scheelite-type HoVO4 was studied in r2SCAN, where its CBM effective mass equals 3.10 m₀.
Sr2MoO5 (#12) was studied in r2SCAN, where its CBM effective mass equals 8.90 m₀.
Within r2SCAN+rVV10, C4N5S3Cl3 (#11) is found to have a CBM effective mass of 3.30 m₀.
K2MgZrSe4 (#10) was studied in r2SCAN+rVV10, where its CBM effective mass equals 0.60 m₀.
Within r2SCAN+rVV10, KCaDyCl6 (P-31c) is found to have a CBM effective mass of 3.40 m₀.
Within r2SCAN+rVV10, KAuI4 (#14) is found to have a CBM effective mass of 0.41 m₀.
LaNiN3 (#12) was studied in r2SCAN, where its CBM effective mass equals 1.60 m₀.
Mn(HF2)F3 (#15) was studied in r2SCAN+U+rVV10, where its CBM effective mass equals 2.40 m₀.
Au2ScO4 (#15) was studied in r2SCAN, where its CBM effective mass equals 3.20 m₀.
Within r2SCAN+U+rVV10, CsKFe2I8 (#12) is found to have a CBM effective mass of 3.70 m₀.
Within r2SCAN+rVV10, CsLiY2S4 (Cmcm) is found to have a CBM effective mass of 0.58 m₀.
Within r2SCAN+rVV10, Na2TlBiBr6 (#146) is found to have a CBM effective mass of 1.80 m₀.